First-principles data

compound, system, theory, remark, A_iso(¹⁷⁷Hf) [MHz], b(¹⁷⁷Hf) in A∥ = a + 2b [MHz]
m-HfO2, "N_O-H_i complex, charge -1, spin 1/2, on the O site with 3 Hf at a mean 2.08 Å, about C1 symmetry, nucleus: Hf with 7 O at 2.02 to 2.26 Å, 3.31 Å from the atom with the most spin", PBEsol on HSE06 geometries, "hardly checked against measurements for such a metal; this charge is never the stable one; the orbital term is left out, and may be large; the isotropic part lacks core polarization", -1.71, 2.23